Calculated properties

Within r²SCAN+rVV10, La<sub>2</sub>GeTe<sub>4</sub> (space group C2/m, monoclinic) is found to have a magnetic moment of 0.00 μB/atom.

Within derived from Eliashberg theory (on r²SCAN's linear response, with PBEsol's spin-orbit correction), Y<sub>5</sub>AsTe<sub>4</sub> (space group I4/mmm, tetragonal) is found to have a μ₀H_c(0 K) of 2 mT.